DFT results

Within DFT-PBEsol, Ba3SSe2 (space group P-3m1) is found to have a ΔEf of -2.07 eV atom⁻¹. AlB2CuNi (space group Cmmm) (m/n superlattice, m = 2, n = 2) was studied in DFT-PBEsol, where its cell volume per atom equals 9.8 Å³ per atom. CHfNZr (space group P-3m1) (m/n superlattice, m = 4, n = 4) was studied in DFT-PBEsol, where its ΔEf equals -1.46 eV atom⁻¹. Within DFT-HSE06, Nb6TeS (space group Pm-3) (1 + 1 superlattice) is found to have a theoretical VBM–CBM gap of 0.00 eV. ordered Ta0.5Nb0.5N (space group Pmm2) (m/n superlattice, m = 1, n = 1) was studied in SevenNet-0 (machine-learned potential), where its ΔEf equals -0.94 eV atom⁻¹. AgCo2Rh2Ru (space group Pmm2) (m/n superlattice, m = 1, n = 1) was studied in DFT (LDA), where its density of states N(E) averaged over approximately EF ± 0.4 eV equals 1.432 states/eV per atom, its near-EF spin polarization equals -14.24 % and its maximum spin magnetic moment on a single atom equals 1.650 Bohr magnetons. ordered AlAs0.5P0.5 (space group P-6m2) (m/n superlattice, m = 3, n = 3) was studied in DFT-HSE06, where its density of states N(E) averaged over approximately EF ± 0.4 eV equals 0.138 states/eV per atom. Within DFT-r2SCAN, MnCr (space group P4/nmm) (4 + 4 superlattice) is found to have a crystallographic density Dx of 8.140 g/cm^3, a mean nearest-neighbour (NN) spacing of 2.348 Å, an a-axis lattice constant of 2.802 Å, a unit-cell parameter c of 11.11 Å, a mean Cr–neighbor distance (8 nearest neighbors) of 2.426 Å and a mean Mn–neighbor distance (8 nearest neighbors) of 2.419 Å. Within DFT-PBEsol, molybdenum monoarsenide (space group P-6m2) is found to have a density of states N(E) averaged over approximately EF ± 0.4 eV of 0.472 states/eV per atom. Nb2IrPtSi2 (space group P21/c) (2 + 2 superlattice) was studied in HSE12, where its density of states N(E) averaged over approximately EF ± 0.4 eV equals 0.275 states/eV per atom. AuKPRb (space group Ama2) was studied in DFT-HSE06 (remark: doubtful: two programs disagree under PBEsol), where its harmonic mean of the directional hole effective masses equals 1.616 mₑ. Within SevenNet-l3i5 (machine-learned potential), Au2CdSc4Tl (space group P4/mmm) (m/n superlattice, m = 2, n = 2) is found to have a ΔEf of -0.55 eV atom⁻¹. Within DFT-PBEsol, CoIrMn2Pt4 (space group P4/mmm) (m/n superlattice, m = 1, n = 1) is found to have a ΔEf of -0.20 eV atom⁻¹. Within MACE-MPA-0 (machine-learned potential), Al2Cu2Rh (space group P4/n) (m/n superlattice, m = 2, n = 2) is found to have a ΔEf of -0.41 eV atom⁻¹. Within RPA@r²SCAN, CoNbTiW (space group P4mm) is found to have a ΔEf of -0.06 eV atom⁻¹. ordered Y3Ru2Zn0.5Cd0.5 (space group P4/mmm) (m/n superlattice, m = 1, n = 1) was studied in MS1 (remark: doubtful: it includes the strain energy of another functional's geometry), where its ΔEf equals -0.36 eV atom⁻¹. Within DFT-PBEsol, AlBe4Ir (space group F-43m) is found to have a harmonic mean of the directional hole effective masses of 0.290 mₑ, a Hill-averaged shear modulus GH of 175.5 GPa, a Hill Young's modulus EH of 402.8 GPa, an elastic constant C11 of 436.9 GPa, an elastic constant C12 of 67.22 GPa and an elastic constant C44 of 169.5 GPa. MgPd3 (space group Pmmn) was studied in EAM (force field), where its cell volume per atom equals 16.2 Å³ per atom. ordered SnSe0.5S0.5 (space group Pm) (m/n superlattice, m = 1, n = 1) was studied in r²SCAN+rVV10, where its cell volume per atom equals 25.7 Å³ per atom. MnO2SSeSr2Zn (space group P3m1) (m/n superlattice, m = 1, n = 1) was studied in LDA+U, where its magnetization M equals 0.62 Bohr magnetons per atom. Within WC, CsPZn (space group P63/mmc) is found to have a theoretical VBM–CBM gap of 0.38 eV. Within DFT-PBEsol, Ge2Ru3V2 (space group R3m) is found to have a cell volume per atom of 14.3 Å³ per atom. Within DFT-r2SCAN, ordered Mg0.5Cd0.5Se (space group I-42d) is found to have a ΔEf of -1.11 eV atom⁻¹. Ta3Nb3Te2 (space group R-3) (2 + 2 superlattice) was studied in DFT-PBEsol, where its density of states N(E) averaged over approximately EF ± 0.4 eV equals 0.527 states/eV per atom.